At the rVV10 level, SrMg2Ag9 in R-3m shows a density of states within about 0.4 eV of the Fermi level of 0.334 states/eV per atom.

At the GGA-PBEsol level, VO2(100) in I4/m (film thickness 10.0 Å) shows a surface energy of 0.51 J/m2.

According to HSE06+D3(BJ), Hf2SnSSe5 in P3m1 has a calculated widest gap near the Fermi level of 1.132 eV and a calculated gap between filled and empty levels of 1.132 eV.

At the RS-DDH level, a neutral S-on-Ga antisite (site 3 of 3) in In5Ga3Se5S3 in P3m1 (48-atom supercell) shows a calculated widest gap near the Fermi level of 0.490 eV, a calculated gap between filled and empty levels of 0.271 eV, a net spin moment of the cell of 1 μB and a largest spin moment on one atom of 0.237 μB.

According to HSE, Ca3PdIn3Ge2 in P31m has a density of states within about 0.4 eV of the Fermi level of 0.256 states/eV per atom.

According to PET-OMat-S (machine-learned potential), CsPdBr3 in C2/m has a volume of 40.7 Å³/atom.

At the optPBE-vdW level, neutral H at an interstitial site in Ba2CuO4 in I4/mmm (35-atom supercell, referenced to the pure elements) (remark: doubtful: it includes the strain energy of another functional's geometry) shows a formation energy of -1.12 eV.

According to optB88-vdW, the (100) surface of Ga4AlN3P2 in C2 (7.7 Å film) (remark: doubtful: the cells may differ in a second way, such as a distortion that only some of them made, so their differences needn't come from the stated change) has an electron affinity of 4.86 eV.

At the r²SCAN+D3(BJ) level, a neutral N interstitial in ZrTiTe4 in P2/m (48-atom cell) shows a largest shift of a host atom of 0.821 Å.

At the HSE12s level, Nb3WMo4 in P4/mmm shows a density of states within about 0.4 eV of the Fermi level of 0.486 states/eV per atom.

At the rMS-RPBEl level, Ga substituting for Cu in stannite Cu2ZnGeSe4 in I-42m (1 in 8) (remark: doubtful: it includes the strain energy of another functional's geometry) shows a substitution energy of 0.51 eV.

According to HSE, S substituting for Te in rock-salt SnTe in Fm-3m (1 in 16) (remark: doubtful: it includes the strain energy of another functional's geometry) has a substitution energy of 0.06 eV.

At the GGA-PBEsol level, Cu substituting for Ge (5-fold site) in Ca2Ir4InGe3 in C222 (1 in 9) shows a density of states within about 0.4 eV of the Fermi level of 0.426 states/eV per atom.

According to MGGAC, a Mg substitutional on In in Sc3Zn2In in P4/mmm (25% Mg substitution) has a density of states within about 0.4 eV of the Fermi level of 0.635 states/eV per atom.

According to HSE, a (110) film of PdAuIn2 (about 12 Å thick, with Cu for the outermost In) (remark: doubtful) has a density of states within about 0.2 eV of the Fermi level of 0.254 states/eV per atom.

At the GGA-PBEsol level, a neutral Pt-on-Rh antisite in RhPt2B in Pmmn (32-atom supercell, referenced to the pure elements) shows a formation energy of 0.06 eV.

At the SG4 level, Hf3TiTa4Si4 in Amm2 shows a calculated band gap of 0.00 eV.

At the HSE level, a Pt substitutional on Rh in KRhTe2 in R-3m (1-in-7 replacement) shows a calculated widest gap near the Fermi level of 0.881 eV and a calculated gap between filled and empty levels of 0.000 eV.

At the LDA level, Ni2CuAl4(11-20) in R-3m (film thickness 10.1 Å) (remark: doubtful: it includes the strain energy of another functional's geometry) shows a surface energy of 1.68 J/m2.

According to PBEsol+DMFT, the neutral O vacancy (4-fold site) in SrNi2As2O8 in R-3 (52-atom supercell) has a largest lasting moment of a d shell in the paramagnet of 1.878 μB and a largest instantaneous moment of a d shell of 1.912 μB.

According to GGA-PBEsol, K2NaTiOF5(100) in I4mm (film thickness 11.7 Å) has a surface energy of 0.38 J/m2.

According to HSE, the (100) surface of CaMgGa2Al in I-4m2 (10.6 Å film) has a work function of 3.93 eV.

At the HSE level, a Hf substitutional on Cu in wurtzite-stannite MgCu2SiS4 (1-in-8 replacement) (remark: doubtful: differences from other cells or methods may come from unequal k-meshes, smearings or other settings) shows a largest spin moment on one atom of 0.348 μB.

At the HSE level, Y4Ag3Zn(110) in P4/mmm (film thickness 10.1 Å) shows a density of states within about 0.2 eV of the Fermi level of 0.754 states/eV per atom.

According to HSE06+D3(BJ), Nb2Pt2S7Br in Cm (closely spaced impurity pair) (remark: doubtful: the average over energy may be far from the value at the Fermi level itself, and can even change the other way) has a density of states within about 0.4 eV of the Fermi level of 0.256 states/eV per atom.

According to GGA-PBEsol, the (100) surface of ScNiP in Pnma (6.3 Å film) has a work function of 4.51 eV.

According to r²SCAN, the neutral Mg vacancy (site 2 of 3) in Mg6CrNiO8 in P4/mmm (32-atom supercell) has a mean outward shift of the defect site's first shell of neighbours of 0.114 Å and a largest shift of a host atom of 0.144 Å.

At the GGA-PBEsol level, a neutral Hg interstitial in Cd4Hg2S3Se3 in Pmm2 (24-atom cell, from the pure elements) shows a formation energy of 1.66 eV.

At the r²SCAN level, a neutral Ga-on-P antisite (next to 2 Ga and 2 In) in In6Ga2P3As5 in P1 (32-atom supercell) (remark: doubtful: the moment doesn't fit the electron count, so bands are partly filled on this k-mesh) shows a net spin moment of the cell of 0.560 μB and a largest spin moment on one atom of 0.075 μB.

At the MACE-MPA-0 (machine-learned potential) level, Ag2GeS3 in Cc shows a bulk modulus of 49 GPa.

At the GGA-PBEsol level, AlB2PAs2 in Imm2 shows a formation energy of -0.13 eV/atom.

According to r²SCAN+rVV10, CoNi2Al2(001) in I4/mmm (film thickness 7.2 Å) has a work function of 4.80 eV.